DFT results

We ran r2SCAN on AuNa₃S₂ (R3̄c, No. 167) (remark: without LO-TO splitting) and found that its highest phonon wavenumber at q = 0 (without LO–TO splitting) is 362 cm-1.
When SrMo₃O₁₄P₂ (P2₁/m, No. 11) is calculated with r2SCAN+U (remark: without LO-TO splitting), the highest phonon wavenumber at q = 0 (without LO–TO splitting) is 1164 cm-1.
We ran r2SCAN on NiMnP (P6̄2m, No. 189) (remark: without LO-TO splitting) and found that its highest phonon wavenumber at q = 0 (without LO–TO splitting) is 379 cm-1.
When SnAuYSeS₂ (Cmcm, No. 63) is calculated with r2SCAN+rVV10 (remark: has imaginary modes; without LO-TO splitting), the highest phonon wavenumber at q = 0 (without LO–TO splitting) is 327 cm-1.